First-principles data

Calculations on AgInAu2Sn (P3m1) (+2.4% biaxial strain in the (10-10) plane, other dimensions held) with PET-OMat-S (machine-learned potential) yield an energy relative to the unstrained structure of 8.836 meV atom⁻¹ and an average in-plane normal stress (+ tensile, − compressive) of 2.460 GPa.
With rev-vdW-DF2, we obtain for ZrHfSi2O8 (Amm2, #38) (external pressure of 1.5 GPa) an electron effective mass of 0.38 m₀.
Calculations on Fe2Ti4CN (P-3m1, #164) with PBE yield a magnetic moment of 0.18 μB/atom.
With HSE06@PBE, we obtain for LaF3 (P-3m1) (at 12 GPa) (remark: doubtful: the result may have an error that comes from the set-up or the analysis) a calculated E_g (direct) of 10.64 eV. Experimentally, LaF3 (P-3c1) at ambient pressure has a band gap of 10.0 eV (approximate value).
Calculations on GaN ((0001) biaxial strain, ε = -1.5%) with PBEsol yield a softest optical mode frequency at q = 0 (negative if unstable) of 134.1 1/cm, an average ε_∞ of 5.740 and a zero-frequency electronic refractive index (directional average) of 2.396. Experiment gives unstrained GaN (hexagonal, P63mc) a refractive index of 2.4. Experiment gives unstrained GaN (wurtzite, P63mc) an electronic permittivity of 5.35 (high-frequency).
Calculations on YSc3InN5 (R3m) with PBEsol yield a cell parameter a of 3.255 Å, a c-axis lattice parameter of 39.49 Å, a theoretical density of 5.618 g/cm^3 and an average distance from each atom to its closest neighbor of 2.274 Å.
Calculations on Hf3La4O12 (R-3, #148) with MACE-MPA-0 (machine-learned potential) yield a modulus of rigidity (Hill average) of 72.62 GPa, a Hill Young's modulus E_H of 186.9 GPa, a C11 of 289.9 GPa, a C12 of 133.3 GPa, a C13 of 92.24 GPa and a C33 of 168.7 GPa.
With PBEsol, we obtain for CoPd4PtSi3 (Pm, #6) a formation energy per atom of -0.59 eV per atom.
Calculations on CoW7 (C2/m, #12) with LDA (remark: not the ground state) yield an electronic DOS in a window of about ±0.2 eV centered on the Fermi energy of 0.828 states/eV per atom, a spin polarization around the Fermi energy of -14.90 % and a maximum atom-resolved spin moment of 1.115 Bohr magnetons.
Calculations on BaCaAs (I4/mmm) with SevenNet-l3i5 (machine-learned potential) yield a C11 of 35.04 GPa, a C12 of 3.72 GPa, a C13 of 18.02 GPa, a C33 of 82.79 GPa and a C44 of -4.29 GPa.
Calculations on PbGeBiAs (R3m, #160) with rev-vdW-DF2 yield an electronic DOS in a window of about ±0.2 eV centered on the Fermi energy of 0.366 states/eV per atom and a ⟨v_F⟩ of 9.507 10⁵ m/s.
With PBEsol, we obtain for SnCdO3 (R32, #155) (external pressure of 5 GPa) a mean atomic volume of 12.5 A^3/atom.